Computed values

According to r²SCAN+rVV10, EtSH adsorbed on fluorinated α-Al2O3(0001), with 5.1 terminal F and 5.1 bridging F per nm² (coverage 0.73 × 10¹⁴ cm⁻², molecular state) has a net QTAIM charge of the adsorbate of 0.08 e and a ΔE_vac on adsorption of -1.22 eV. According to RPBE//r²SCAN+rVV10, the etch step CH2F2(g) → CH2F (on 1 O and 1 Sr) + F (on 2 Sr), with the surface's Ti-O and Sr-O parted (CH2F2 breaking its C-F bond) on SrO termination of the clean tetragonal SrTiO₃(001) surface (in-plane supercell area: 1.21 nm2) (remark: not checked against measurements) has an energy barrier from the adsorbed state of 1.93 eV, an energy of the transition state relative to the isolated reactants of 1.85 eV and an activation barrier in the reverse direction of 3.90 eV. According to r²SCAN+rVV10, a surface Ti atom (bonded to 5 N, and to I of the adsorbate; 0.1 Å below the adsorbate-free surface's top heavy atom; one of 3 alike) beside reacted SiI4 (split into I3Si (on Ti) and I (on Ti)) on bare (100) face of TiN (adsorbed at a surface density of 0.86 × 10¹⁴ per cm²) (remark: other products may be lower) has a minimum Ti–N bond length of 2.06 angstrom, a d_max(Ti–N) of 2.13 angstrom and a Ti–I bond length to the adsorbate of 3.02 angstrom. At the TASK on r²SCAN geometries level, R3m-phase InGaZnO₄ doped on the Zn site at Y/(Y + Zn) = 11.1 at.% (1.4×10²¹ Y atoms/cm³) (Ga/Zn layer-ordered crystal, periodic neutral dopants, pristine r2SCAN cell, no SOC) (remark: not checked against measurements) shows a free electrons per dopant of 1.